First-principles data

Cl-exchanged α-quartz SiO2(0001) (9.7 geminal silanols per nm², 6.3 OH→Cl exchanges per nm²), one impact of a neutral 50 eV Ar atom, perpendicular impact on a slab at 0 K, lateral offsets of 1.52 Å from Cl lying 0.7 Å above the uppermost host atom and 1.33 Å from O lying 2.2 Å below it, depth positive below that atom by r2SCAN molecular dynamics (remark: the total energy wasn't well conserved; one trajectory, not a mean) → kinetic energy of the slab (at 441.3 fs) 9.33 eV
monoclinic HfO2(-111) hydroxylated to 2.3 bridged and 2.3 terminal OH groups/nm², O atom (in C8H19N2OW; bonded to H and W, and to Hf of the surface) of the adsorbed product of the step O-W(NtBu)2(NMe2)* + H2O → O-W(NtBu)2(OH)* + HNMe2 (earlier: W(NtBu)2(NMe2)2 binds at O-H and loses NMe2 as HNMe2), areal coverage of 0.76 per square nanometer by r2SCAN on r2SCAN+rVV10 geometries (remark: the product may have lower forms) → Bader charge of O (ground state) -1.25 e, Bader charge of O (with the core hole, counting its charge) -0.84 e, adsorbate's gain of Bader electrons with the core hole (which overstates the charge transfer) 0.22
NH3(a) → NH2(a) + H(a) on the Ru(0001) surface with a preadsorbed chlorine density of 6.9 atoms/nm², periodic surface cell of 1.02 square nanometres by harmonic transition-state theory on r2SCAN+rVV10//rev-vdW-DF2 (remark: the same calculation in rev-vdW-DF2 missed its lab check on clean surfaces' barriers) → log10 of the forward rate constant in s⁻¹ (200 °C) -2.9, log10 of the forward rate constant in s⁻¹ (300 °C) 0.0, log10 of the forward rate constant in s⁻¹ (400 °C) 2.1, log10 of the backward rate constant in s⁻¹ (300 °C, per site at unit coverages) 5.4, log10 of the reaction probability per collision from the gas (300 °C, if the layer doesn't block it) -6.2